Computed values

[r²SCAN] Ba2 Ge1 Se4 in P21/m: slope of Eg(T) at T = 300 K = -0.66 meV/K, zero-point renormalization of the band gap = -152 meV, band gap renormalization at 300 K = -328 meV, Eg(300 K) − Eg(0 K) = -176 meV, mean optical dielectric constant = 5.50
[r²SCAN] Ca1 F6 Sr2 in Immm, 300 K: lattice thermal conductivity = 5.3 W/(m K), κL (isotopically pure) = 5.3 W/(m K), lattice thermal conductivity κL for 100 nm grains = 3.9 W/(m K), lattice contribution to the thermal diffusivity = 2.2 mm²/s, CV = 2.44 MJ/(m³ K), specific-heat-weighted anharmonic phonon linewidth in percent of frequency = 2.9
[r²SCAN] Zr2TiNi4Sb4 in I-42m, at 300 K: median phonon mean free path for heat conduction = 64 nm, median vg of heat-carrying phonons = 2.8 km s⁻¹, median lifetime of heat-carrying phonons = 20 ps
[r²SCAN] Ca1 Cu2 F8 in I422 (remark: has imaginary modes): min. phonon freq. (imag. as negative) = -34 1/cm, ω_max = 711 1/cm, frequency of the uppermost LO branch as q → 0 = 710 1/cm
[r²SCAN] B2 RuAl in Pm-3m: Drude plasma frequency = 8.0 eV, Fermi velocity vF (rms) = 0.65 ×10⁶ m/s, total DOS at the Fermi level (both spins) = 0.77 per eV per atom, electron-phonon coupling strength = 0.38, transport EPC parameter = 0.40, energy below which phonons contribute 50% of the transport coupling constant λtr = 19 meV
[r²SCAN+rVV10] Al2 Rb2 Sb3 in C2/m (remark: without LO-TO splitting): maximum zone-center phonon frequency (no LO-TO splitting) = 306 1/cm
[r²SCAN] Ca2 N3 Ta1 in Cmc21: average phonon frequency of the Ca atoms = 228 1/cm, average phonon frequency of the Ta atoms = 182 1/cm, average phonon frequency of the N atoms = 500 1/cm
[r²SCAN] double perovskite Ca2AlNbO6: vibrational Helmholtz energy A_vib at 50 K = 69 meV/atom, vibrational Helmholtz energy A_vib at 100 K = 69 meV/atom, vibrational Helmholtz energy A_vib at 200 K = 61 meV/atom, vibrational Helmholtz energy A_vib at 298 K = 47 meV/atom, vibrational Helmholtz energy A_vib at 600 K = -32 meV/atom, vibrational Helmholtz energy A_vib at 1000 K = -192 meV/atom
[r²SCAN] O3 Ti1 Zn1 in Cmc21: mean polar optical phonon energy = 66 meV, average phonon energy ⟨ħω⟩ = 44 meV
[HSE] chalcopyrite CdGeP2, inner-shell 3d5/2 electrons of Ge atoms: binding energy EB (E_VBM = 0) = 29.29 eV
[r²SCAN + SOC] Cu2 O3 Sn1 in Imm2, mobile electrons (remark: The undoped crystal's own electrons and holes change the coefficient by 10 μV/K or more up to 10²¹ per cm³ at 300 K, up to 10²¹ at 600 K and up to 10²¹ at 900 K, and the second set's often at heavier doping and lower temperature too. Those values hang on the overlap, and on giving electrons and holes the same relaxation time. r2SCAN can close a real gap. HSE06 gives these bands no gap): S (600 K, doping 1e+18 cm⁻³) = -15 uV/K, S (600 K, doping 1e+19 cm⁻³) = -16 uV/K, S (600 K, doping 1e+20 cm⁻³) = -22 uV/K, S (600 K, doping 1e+21 cm⁻³) = -65 uV/K
[r²SCAN+U] CuNi2(PO4)2 in P21/c, at 300 K: wavenumber below which modes carry 50% of the heat in a polycrystal with 100 nm grains = 87 1/cm, wavenumber below which modes carry 90% of the heat in a polycrystal with 100 nm grains = 195 1/cm
[r²SCAN+U] B2 Ce3 Cl3 O6 in P63/m: B–O nearest-neighbor distance = 1.37 Å, Ce–O nearest-neighbor distance = 2.43 Å, Ce–Cl nearest-neighbor distance = 2.90 Å
[r²SCAN+U] Cu2ScCrO4 in P-3m1: √⟨u²⟩ per Cartesian component for Cu at 298 K = 0.111 Å, √⟨u²⟩ per Cartesian component for Sc at 298 K = 0.075 Å, √⟨u²⟩ per Cartesian component for Cr at 298 K = 0.061 Å, √⟨u²⟩ per Cartesian component for O at 298 K = 0.073 Å
[HSE06 + SOC] Ag1 As1 Sr1 in P63/mmc, mobile electrons: S (600 K, doping 1e+18 cm⁻³) = -236 uV/K, S (600 K, doping 1e+19 cm⁻³) = -105 uV/K, S (600 K, doping 1e+20 cm⁻³) = -113 uV/K
[HSE] Nd2 O2 S1 in P-3m1, positive charge carriers (holes): S (300 K, doping 1e+18 cm⁻³) = 614 uV/K, S (300 K, doping 1e+19 cm⁻³) = 416 uV/K, S (300 K, doping 1e+20 cm⁻³) = 224 uV/K, S (300 K, doping 1e+21 cm⁻³) = 68 uV/K
[r²SCAN + SOC] Ga1 Ge1 Te1 in R-3m, positive charge carriers (holes) (remark: The undoped crystal's own electrons and holes change the coefficient by 10 μV/K or more up to 10¹⁸ per cm³ at 600 K and up to 10¹⁹ at 900 K, and the second set's often at heavier doping and lower temperature too. Those values, of which some even have their sign reversed, hang on the gap, and on giving electrons and holes the same relaxation time. r2SCAN usually makes a gap too narrow. HSE06 gives these bands a gap of 0.80 eV): (S²σ/τ)_max at T = 300 K = 2.9 ×10¹⁰ W/(m K² s), (S²σ/τ)_max at T = 600 K = 8.0 ×10¹⁰ W/(m K² s), (S²σ/τ)_max at T = 900 K = 14 ×10¹⁰ W/(m K² s)
[r²SCAN+rVV10] Mg5 S1 Te4 in P3m1: computed electronic band gap Eg in the nonpolar reference state = 1.63 eV
[r²SCAN and r²SCAN+rVV10] Ca4Al2(CO3)(OH)12·5H2O in P1: optical dielectric constant = 2.50, ionic part of the relative permittivity = 3.85, refractive index = 1.58, linear birefringence = 0.032, below-bandgap Fresnel reflectance = 0.051, αel = 32.9 Å³ per formula unit
[r²SCAN] Ag1 Cu1 O4 Sc2 in P-6m2, 600 K: cutoff frequency for 50% of the phonon heat transport = 104 1/cm, cutoff frequency for 90% of the phonon heat transport = 300 1/cm
[PBEsol + SOC] AgAuZn2 in Fm-3m: bulk resistivity at room temperature = 7 uOhm cm
[r²SCAN] B1 Dy3 O9 W1 in P63, 600 K: lattice contribution to the thermal conductivity along a within one grain of size 100 nm = 1.4 W/(m K), lattice thermal conductivity along the b axis within a single 100 nm grain = 1.4 W/(m K), κL along c in a single 100 nm grain = 1.7 W/(m K)
[r²SCAN] Al2 Ga1 N3 in Cm (remark: signs depend on the cell's orientation): piezoelectric stress coefficient e31 = -0.61 C/m2, piezoelectric stress coefficient e32 = 0.29 C/m2, piezoelectric stress coefficient e33 = 0.28 C/m2, piezoelectric stress coefficient e35 = 0.17 C/m2
[HSE] Ba4 C4 F2 Mg1 N8 in P21/c: optical dielectric constant = 3.34, refractive index = 1.83, linear birefringence = 0.073, below-bandgap Fresnel reflectance = 0.085, αel = 29.9 Å³ per formula unit
[r²SCAN+U] F6 Mn1 Si1 in R-3: averaged Mn self-IFC = 158 N/m, averaged Si self-IFC = 623 N/m, averaged F self-IFC = 185 N/m
[r²SCAN] La6 O12 W1 in R-3: frequency of the strongest Raman-active phonon = 285 1/cm, percent area of the most intense Raman band = 17, differential Raman cross section per unit volume of the strongest line = 150 ×10⁻⁹ per cm per sr, total Raman scattering efficiency = 920 ×10⁻⁹ per cm per sr, mean optical dielectric constant = 4.38
[r²SCAN] trigonal Ge2Sb2Te5, inner-shell 3d electrons of Te atoms, reference: NiTe2, in space group 164: binding energy EB (E_VBM = 0) = 572.62 eV, XPS binding energy shift = 0.00 eV, ΔBE (initial-state contribution) = -0.28 eV, relaxation contribution to the binding energy shift = 0.28 eV
[r²SCAN + SOC] Zr(AsO4)F in C2/m, holes (remark: The holes are so heavy that they may hop rather than move in bands, which the calculation assumes): S (600 K, doping 1e+18 cm⁻³) = 832 uV/K, S (600 K, doping 1e+19 cm⁻³) = 633 uV/K, S (600 K, doping 1e+20 cm⁻³) = 435 uV/K, S (600 K, doping 1e+21 cm⁻³) = 234 uV/K
[r²SCAN+U] As1 Mg1 Ni2 O6 in P1, 600 K: cutoff frequency for 50% of the phonon heat transport = 96 1/cm, cutoff frequency for 90% of the phonon heat transport = 197 1/cm
[r²SCAN+rVV10] TlBr in Cmcm: vibrational Helmholtz energy A_vib at 50 K = 7 meV/atom, vibrational Helmholtz energy A_vib at 100 K = -6 meV/atom, vibrational Helmholtz energy A_vib at 200 K = -49 meV/atom, vibrational Helmholtz energy A_vib at 298 K = -105 meV/atom, vibrational Helmholtz energy A_vib at 600 K = -320 meV/atom, vibrational Helmholtz energy A_vib at 1000 K = -666 meV/atom
[r²SCAN] Mg2 S1 Se1 in P-4m2: average phonon frequency of the Mg atoms = 254 1/cm, average phonon frequency of the Se atoms = 138 1/cm, average phonon frequency of the S atoms = 232 1/cm
[r²SCAN] Ba1 O2 Sr1 Te2 Zn2 in P3m1: average phonon frequency of the Ba atoms = 98 1/cm, average phonon frequency of the Sr atoms = 116 1/cm, average phonon frequency of the Zn atoms = 150 1/cm, average phonon frequency of the O atoms = 347 1/cm, average phonon frequency of the Te atoms = 104 1/cm